Calculated properties

crystal	space group	functional	remark	result
trigonal Zn6SSe5	P3m1	Stillinger-Weber (force field)	-	second-order elastic constant C44 28.60 GPa; Voigt-Reuss-Hill Poisson ratio ν_VRH 0.314; aggregate compressional wave velocity V_P 4.610 km/s; transverse sound velocity v_t of the polycrystalline aggregate 2.402 km/s; Debye temperature from elastic constants 284.2 K
cubic NaCu3TiS4	P-43m	DFT-PBEsol	-	second-order elastic constant C44 8.09 GPa; Voigt-Reuss-Hill Poisson ratio ν_VRH 0.391; aggregate compressional wave velocity V_P 4.558 km/s; transverse sound velocity v_t of the polycrystalline aggregate 1.929 km/s; Debye temperature from elastic constants 242.6 K
TiIrAl5	P4/mmm	PET-OMat-S (machine-learned potential)	-	second-order elastic constant C44 67.34 GPa; Voigt-Reuss-Hill Poisson ratio ν_VRH 0.274; aggregate compressional wave velocity V_P 6.174 km/s; transverse sound velocity v_t of the polycrystalline aggregate 3.445 km/s; Debye temperature from elastic constants 449.1 K
SnGeTe4	P-42c	PET-OMat-S (machine-learned potential)	-	second-order elastic constant C44 13.73 GPa; Voigt-Reuss-Hill Poisson ratio ν_VRH 0.217; aggregate compressional wave velocity V_P 2.368 km/s; transverse sound velocity v_t of the polycrystalline aggregate 1.424 km/s; Debye temperature from elastic constants 140.0 K
tetragonal VCuAl	P4/nmm	MACE-MPA-0 (machine-learned potential)	-	second-order elastic constant C44 90.13 GPa; Voigt-Reuss-Hill Poisson ratio ν_VRH 0.312; aggregate compressional wave velocity V_P 6.112 km/s; transverse sound velocity v_t of the polycrystalline aggregate 3.195 km/s; Debye temperature from elastic constants 447.2 K
cubic ScNiCuAl	F-43m	DFT-PBEsol	-	second-order elastic constant C44 66.39 GPa; Voigt-Reuss-Hill Poisson ratio ν_VRH 0.320; aggregate compressional wave velocity V_P 5.916 km/s; transverse sound velocity v_t of the polycrystalline aggregate 3.047 km/s; Debye temperature from elastic constants 422.5 K
cubic MgLaCuGa	F-43m	DFT-HSE06	-	second-order elastic constant C44 28.28 GPa; Voigt-Reuss-Hill Poisson ratio ν_VRH 0.301; aggregate compressional wave velocity V_P 4.099 km/s; transverse sound velocity v_t of the polycrystalline aggregate 2.188 km/s; Debye temperature from elastic constants 261.1 K
trigonal La5YO9	P3m1	PET-OMAD-S+D3(BJ) (machine-learned potential)	doubtful: it relaxed to a cell whose proportions differ from the given one's by over 8%	second-order elastic constant C44 87.39 GPa; Voigt-Reuss-Hill Poisson ratio ν_VRH 0.274; aggregate compressional wave velocity V_P 6.453 km/s; transverse sound velocity v_t of the polycrystalline aggregate 3.600 km/s; Debye temperature from elastic constants 482.4 K
ZnTl2SnAs4	I-42m	DFT-PBEsol	-	second-order elastic constant C44 34.28 GPa; Voigt-Reuss-Hill Poisson ratio ν_VRH 0.294; aggregate compressional wave velocity V_P 3.582 km/s; transverse sound velocity v_t of the polycrystalline aggregate 1.933 km/s; Debye temperature from elastic constants 212.8 K
rhombohedral Zr2Pt3In2	R-3m	SevenNet-l3i5 (machine-learned potential)	-	second-order elastic constant C44 10.72 GPa; Voigt-Reuss-Hill Poisson ratio ν_VRH 0.416; aggregate compressional wave velocity V_P 3.595 km/s; transverse sound velocity v_t of the polycrystalline aggregate 1.365 km/s; Debye temperature from elastic constants 168.3 K
tetragonal Cr3FeAl4	P4/mmm	PET-OMat-S (machine-learned potential)	not the ground state	second-order elastic constant C44 113.4 GPa; Voigt-Reuss-Hill Poisson ratio ν_VRH 0.238; aggregate compressional wave velocity V_P 6.769 km/s; transverse sound velocity v_t of the polycrystalline aggregate 3.966 km/s; Debye temperature from elastic constants 551.4 K
trigonal BaRh2O6	P-31m	MACE-MPA-0 (machine-learned potential)	-	second-order elastic constant C44 22.28 GPa; Voigt-Reuss-Hill Poisson ratio ν_VRH 0.341; aggregate compressional wave velocity V_P 4.795 km/s; transverse sound velocity v_t of the polycrystalline aggregate 2.357 km/s; Debye temperature from elastic constants 315.6 K
tetragonal Ca2ZnNSb	P4/mmm	PET-MAD-S 1.6 (machine-learned potential)	-	second-order elastic constant C44 64.76 GPa; Voigt-Reuss-Hill Poisson ratio ν_VRH 0.198; aggregate compressional wave velocity V_P 5.341 km/s; transverse sound velocity v_t of the polycrystalline aggregate 3.278 km/s; Debye temperature from elastic constants 396.9 K
trigonal Ba2SrAs2	P-3m1	MACE-MPA-0 (machine-learned potential)	-	second-order elastic constant C44 18.57 GPa; highest Γ-point phonon frequency of the simulation cell 135.0 1/cm; Voigt-Reuss-Hill Poisson ratio ν_VRH 0.332; aggregate compressional wave velocity V_P 2.899 km/s; transverse sound velocity v_t of the polycrystalline aggregate 1.453 km/s; Debye temperature from elastic constants 145.4 K
Cd5OTe4	I-4m2	PET-OMAD-S (machine-learned potential)	-	second-order elastic constant C44 7.91 GPa; Voigt-Reuss-Hill Poisson ratio ν_VRH 0.402; aggregate compressional wave velocity V_P 3.156 km/s; transverse sound velocity v_t of the polycrystalline aggregate 1.276 km/s; Debye temperature from elastic constants 139.5 K
rhombohedral Fr4ZnAs2	R-3m	PET-MAD-S 1.6 (machine-learned potential)	-	second-order elastic constant C44 1.95 GPa; highest Γ-point phonon frequency of the simulation cell 342.2 1/cm; Voigt-Reuss-Hill Poisson ratio ν_VRH 0.395; aggregate compressional wave velocity V_P 1.925 km/s; transverse sound velocity v_t of the polycrystalline aggregate 0.802 km/s; Debye temperature from elastic constants 75.38 K
Ti4C2SbP	P-6m2	PET-OMAD-S (machine-learned potential)	-	second-order elastic constant C44 125.4 GPa; Voigt-Reuss-Hill Poisson ratio ν_VRH 0.251; aggregate compressional wave velocity V_P 7.183 km/s; transverse sound velocity v_t of the polycrystalline aggregate 4.142 km/s; Debye temperature from elastic constants 577.5 K
tetragonal CaIrRuGe2	I-4m2	PET-OMat-S (machine-learned potential)	-	second-order elastic constant C44 49.68 GPa; Voigt-Reuss-Hill Poisson ratio ν_VRH 0.280; aggregate compressional wave velocity V_P 4.654 km/s; transverse sound velocity v_t of the polycrystalline aggregate 2.574 km/s; Debye temperature from elastic constants 323.1 K
chalcopyrite MgSnP2	-	DFT-PBEsol	-	second-order elastic constant C44 36.84 GPa; highest Γ-point phonon frequency of the simulation cell 359.9 1/cm; Voigt-Reuss-Hill Poisson ratio ν_VRH 0.313; aggregate compressional wave velocity V_P 5.271 km/s; transverse sound velocity v_t of the polycrystalline aggregate 2.748 km/s; Debye temperature from elastic constants 313.9 K
trigonal B3PAsSb	P3m1	PET-MAD-S 1.6 (machine-learned potential)	-	second-order elastic constant C44 98.90 GPa; Voigt-Reuss-Hill Poisson ratio ν_VRH 0.175; Vickers hardness predicted by an empirical model 16.73 GPa; aggregate compressional wave velocity V_P 7.510 km/s; transverse sound velocity v_t of the polycrystalline aggregate 4.712 km/s; Debye temperature from elastic constants 634.6 K
Ni2CuAl	P4/mmm	PET-OMAD-S (machine-learned potential)	-	second-order elastic constant C44 125.0 GPa; Voigt-Reuss-Hill Poisson ratio ν_VRH 0.298; aggregate compressional wave velocity V_P 6.011 km/s; transverse sound velocity v_t of the polycrystalline aggregate 3.227 km/s; Debye temperature from elastic constants 480.1 K
rhombohedral Ga3AlP3Sb	R3m	GFN1-xTB (tight binding)	-	second-order elastic constant C44 18.40 GPa; Voigt-Reuss-Hill Poisson ratio ν_VRH 0.356; Vickers hardness predicted by an empirical model 3.188 GPa; aggregate compressional wave velocity V_P 4.862 km/s; transverse sound velocity v_t of the polycrystalline aggregate 2.299 km/s; Debye temperature from elastic constants 269.2 K
cubic HgMg3Se4	P-43m	optB86b-vdW	-	second-order elastic constant C44 21.41 GPa; Voigt-Reuss-Hill Poisson ratio ν_VRH 0.360; aggregate compressional wave velocity V_P 3.846 km/s; transverse sound velocity v_t of the polycrystalline aggregate 1.797 km/s; Debye temperature from elastic constants 200.2 K
WRu3Si2	P4/mmm	PET-OMat-S (machine-learned potential)	-	second-order elastic constant C44 114.4 GPa; Voigt-Reuss-Hill Poisson ratio ν_VRH 0.296; aggregate compressional wave velocity V_P 6.189 km/s; transverse sound velocity v_t of the polycrystalline aggregate 3.329 km/s; Debye temperature from elastic constants 466.4 K